DFT results

the reaction Rh(CH2CHCH2)3(g) + 9 O2(g) → Rh(s) + 9 CO2(g) + 15/2 H2(g) by ωB97M-V with measured sublimation enthalpies (remark: this method missed its lab check) → change in enthalpy on reaction, ΔH, at 298 K -38.68 eV
reaction Ru(CH2CHCHCH2)(CO)3(g) + 2 H2(g) → Ru(s) + 3/2 C2H4(g) + 3 CO(g) + CH4(g) by CCSD(T) with measured sublimation enthalpies → change in enthalpy on reaction, ΔH, at 298 K 0.64 eV
the reaction MoO2I2(g) + 3 CH3CH(CH3)OH(g) → Mo(s) + 3 CH3C(CH3)O(g) + 2 H2O(g) + 2 HI(g) by ωB97M-V with measured sublimation enthalpies (remark: this method missed its lab check) → change in enthalpy on reaction, ΔH, at 298 K 0.59 eV
the reaction IrCp(CO)2(g) + 4 AlH(CH3)2(g) → IrAl(s) + AlCp(g) + 2 Al(CH3)3(g) + 2 CO(g) + H2(g) + 2 CH4(g) by ωB97M(2) with measured sublimation enthalpies and rev-vdW-DF2's formation energy of the solid (remark: the same calculation in ωB97M-V missed its lab check) → change in enthalpy on reaction, ΔH, at 298 K -2.50 eV
the reaction 5 Al(CH3CH(CH2)CH3)3(g) + 2 Co(CO)3(NO)(g) → Co2Al5(s) + 15 CH3C(CH2)CH3(g) + 6 CO(g) + 15/2 H2(g) + 2 NO(g) by ωB97M(2) with measured sublimation enthalpies and rev-vdW-DF2's formation energy of the solid (remark: the same calculation in ωB97M-V missed its lab check) → change in enthalpy on reaction, ΔH, at 298 K 15.62 eV
reaction Ir(acac)(CO)2(g) + 6 O2(g) → Ir(s) + 7 CO2(g) + 3/2 H2(g) + 2 H2O(g), acac: acetylacetonate by ωB97M(2) with measured sublimation enthalpies (remark: the same calculation in ωB97M-V missed its lab check) → change in enthalpy on reaction, ΔH, at 298 K -25.58 eV
the reaction CoCp(CO)2(g) + 2 Al(CH3)2Cl(g) + 3 H2(g) → CoAl(s) + Al(CH3)Cl2(g) + CH3CHCH2(g) + C2H4(g) + 2 CO(g) + 2 CH3(g) + CH4(g) by ωB97M(2) with measured sublimation enthalpies and rev-vdW-DF2's formation energy of the solid (remark: the same calculation in ωB97M-V missed its lab check) → change in enthalpy on reaction, ΔH, at 298 K 4.21 eV
net deposition reaction MoBr4 (g) + 4⁄3 Si3H8 (g) -> MoSi2 (s) + 2 SiBr2 (g) + 16⁄3 H2 (g) by ωB97M(2) with measured sublimation enthalpies and rev-vdW-DF2's formation energy of the solid (remark: the same calculation in ωB97M-V missed its lab check) → change in enthalpy on reaction, ΔH, at 298 K -2.19 eV
reaction 3 [AlCl3]2(g) + 1/2 [ScBr3]2(g) + 6 H2(g) → Al3Sc(s) + 3 AlBrCl2(g) + 12 HCl(g) by ωB97M(2) with measured sublimation enthalpies and rev-vdW-DF2's formation energy of the solid (remark: the same calculation in ωB97M-V missed its lab check) → change in enthalpy on reaction, ΔH, at 298 K 16.62 eV
reaction Ti(N(CH3)2)3Cp(g) + 3 SiH3Cl(g) → TiSi2(s) + SiHCl3(g) + 3 CH3NCH2(g) + 5/2 C2H4(g) + 3 H2(g) by CCSD(T) with measured sublimation enthalpies and rev-vdW-DF2's formation energy of the solid → change in enthalpy on reaction, ΔH, at 298 K 3.08 eV
reaction Co(acac)2(g) + 2 SiH3N(CH3)2(g) → CoSi2(s) + 4 C2H2(g) + 2 HCN(g) + 4 CO(g) + 11 H2(g), acac: acetylacetonate by ωB97M-V with measured sublimation enthalpies and rev-vdW-DF2's formation energy of the solid (remark: this method missed its lab check) → change in enthalpy on reaction, ΔH, at 298 K 15.77 eV
the reaction 3 RhCl(PF3)2(g) + 11 SiH2I2(g) → Rh3Si4(s) + 11/2 SiI4(g) + 6 PF3(g) + 3/2 SiCl2(g) + 11 H2(g) by ωB97M-V with measured sublimation enthalpies and rev-vdW-DF2's formation energy of the solid (remark: this method missed its lab check) → change in enthalpy on reaction, ΔH, at 298 K -7.29 eV
reaction CoH(PF3)4(g) + 3/2 SiH3Cl(g) → CoSi(s) + 1/2 SiHCl3(g) + 4 PF3(g) + 5/2 H2(g) by ωB97M(2) with measured sublimation enthalpies and rev-vdW-DF2's formation energy of the solid (remark: the same calculation in ωB97M-V missed its lab check) → change in enthalpy on reaction, ΔH, at 298 K 2.61 eV
reaction 3 IrF6(g) + 19/2 SiH3N(CH3)2(g) → Ir3Si5(s) + 9/2 SiF4(g) + 19/2 HN(CH3)2(g) + 19/2 H2(g) by ωB97M(2) with measured sublimation enthalpies and rev-vdW-DF2's formation energy of the solid (remark: the same calculation in ωB97M-V missed its lab check) → change in enthalpy on reaction, ΔH, at 298 K -47.68 eV
the reaction 3 Ni(EtCp)2(g) + AlCl3(g) → Ni3Al(s) + 6 cyclo[C(CHCH3)CHCHCHCH](g) + 3/2 H2(g) + 3 HCl(g) by ωB97M-V with measured sublimation enthalpies and rev-vdW-DF2's formation energy of the solid (remark: this method missed its lab check) → change in enthalpy on reaction, ΔH, at 298 K 6.09 eV
reaction Ta(CH3O)5(g) + 3 Al(CH3)3(g) → Al3Ta(s) + 5 CO(g) + 3 H2(g) + 9 CH4(g), per Ta(CH3O)5 consumed by ωB97M(2) with measured sublimation enthalpies and rev-vdW-DF2's formation energy of the solid (remark: the same calculation in ωB97M-V missed its lab check) → change in enthalpy on reaction, ΔH, at 298 K 2.53 eV